DFT results

When the product complex of the gas-phase ligand exchange Sb(N(CH3)2)3 + Al(CH3)3 → Sb(N(CH3)2)2(CH3) + Al(N(CH3)2)(CH3)2 (singlet) is calculated with ωB97X-D3(BJ), the Sb-N distance (bond that the reaction breaks) is 2.65 Å, the Sb-N Mayer bond order (bond that the reaction breaks) is 0.23, the Al-C distance (bond that the reaction breaks) is 3.71 Å, the Al-C Mayer bond order (bond that the reaction breaks) is 0.03, the Sb-C distance (bond that the reaction forms) is 2.13 Å and the Sb-C Mayer bond order (bond that the reaction forms) is 1.10.
When Al(CH₃)₃* → Al(CH₃)₂* + CH₃* on CH₃-precovered (5.3 nm⁻²) Al/Ni-terminated NiAl(110) (surface cell area 0.94 nm²) is calculated with optB88-vdW//rev-vdW-DF2 (remark: this method puts whole depositions too far uphill), the reaction energy (each species adsorbed separately) is -0.16 eV.
When the ligand transfer F* + Al(CH3)3 → CH3* + AlF(CH3)2, which hands CH3 to a top Zr atom (originally bonded to 6 F) on (1̄11) face of β-ZrF₄ (1.80 nm² surface cell) is calculated with rev-vdW-DF2//r2SCAN+rVV10 (remark: r2SCAN+rVV10 missed its lab check on barriers; a higher saddle may lie on the way; a lower path may exist; a more strongly bound state lies off this path), the overall barrier (largest rise from any state to a later one, desorption included) is 1.23 eV.
We ran r2SCAN+rVV10 on the reaction Ti-O + HF → Ti-F + H-O of one molecule with one Ti-O bond in glassy SrTiO₃ (mean from a sample of 3 typical bonds) (remark: this method missed its lab check on reaction energies; a learned potential made the glass; the search is unsure in glasses with a metal; many such bonds gave no path; at some sites the attacked bond doesn't fully break) and found that its reaction energy (from the free gas and the empty glass, negative if favourable) is -1.07 eV.
When CH₃OH(ads) on CO-precovered Mo(110) with a CO areal density of 12.5 × 10^14 cm⁻² (surface cell area 1.12 nm²) is calculated with RPBE//rev-vdW-DF2 (remark: the same calculation in rev-vdW-DF2 missed its lab check on clean surfaces), the adsorption energy (negative if bound) is 0.98 eV and the change in adsorption energy from the clean surface (positive if weaker) is 1.25 eV.
When a C atom (in C7H9Mn; bonded to 3 H and C) of the adsorbed product of the step O-H* + Mn(EtCp)2 → O-Mn(EtCp)* + EtCpH on (101)-oriented α-cristobalite SiO₂ with a single-silanol surface concentration of 4.9 × 10¹⁴ cm⁻² (surface coverage 0.61 nm⁻²) is calculated with r2SCAN ΔSCF on r2SCAN+rVV10 geometries (remark: not checked against measurements; the free molecule's spin state is unsure; the product may have lower forms), the core-level C 1s binding-energy shift (relative to C bonded to 4 H in gaseous CH4) is -1.03 eV, the initial-state part of the C 1s shift (relative to C bonded to 4 H in gaseous CH4) is 0.40 eV and the final-state (screening) part of the C 1s shift (relative to C bonded to 4 H in gaseous CH4) is -1.43 eV.
We ran r2SCAN+rVV10//rev-vdW-DF2 on Rh(CH₂CHCHCH) on the (100) surface of rhodium (remark: the same calculation in rev-vdW-DF2 missed its lab check) and found that its formation energy (against Rh(s), CH4(g) and H2(g)) is 3.71 eV.
We ran transition-state theory on RPBE//r2SCAN+rVV10 on the etch step F2(g) → F (on a further Ge and a further Si) + F (on the site's neighbour Si), with the surface's Ge-Si parted (the first reaction of F2 near the Ge-Si back bond of (*Ge)(*Si)(*SiF)GeF) on Si0.5Ge0.5(100)-(2×1), with one F on each dimer atom (at a site with one Ge that starts bonded to F at 1.75, Si at 2.40, Si at 2.47 and Ge at 2.44 Å, 1.22 nm² cell) (remark: r2SCAN+rVV10 missed its lab check on barriers; another bond may react more easily; one random arrangement of the alloy; the saddle may be that of another motion) and found that its log10 of the rate of crossing the barrier in s⁻¹ (from the gas at 1 Torr, per free site, 25 °C) is 1.1, its log10 of the rate of crossing the barrier in s⁻¹ (from the gas at 1 Torr, per free site, 250 °C) is 2.2 and its log10 of the rate of crossing the barrier in s⁻¹ (from the gas at 1 Torr, per free site, 600 °C) is 3.0.